H/GaN(0001), neutral Sn atom on Ga's site, 0.75 ML H coverage, 1.05 nm² surface cell by r2SCAN+rVV10 (remark: the polar slab has an unscreened field; the reference has a trapped carrier, so it depends on that one's depth) → mean length of the Sn atom's bonds to the host (in the top atomic layer (a covered site)) 2.07 Å, mean Sn–host bond distance, first atomic layer (threefold site) 2.09 Å, mean Sn–host bond distance with Sn in the 3rd atomic layer 2.05 Å, average Sn bond length to host neighbours, 5th atomic layer 2.04 Å